Q: What does PET-MAD-S 1.6+D3(BJ) (machine-learned potential) give for wurtzite GaN [P63mc] (-1% biaxial strain in the (0001) plane)?
A: The elastic strain energy is 3.179 meV per atom and the average in-plane stress (tensile positive) is -4.557 GPa.

Q: What does SevenNet-0 (machine-learned potential) give for Li2VNbO6 [R3]?
A: The isotropic shear modulus μ (Hill approximation) is 18.55 GPa, the aggregate Young's modulus Y (VRH) is 51.99 GPa, the second-order elastic constant C11 is 144.0 GPa, the second-order elastic constant C12 is 66.57 GPa, the second-order elastic constant C13 is 51.02 GPa and the second-order elastic constant C33 is 167.1 GPa.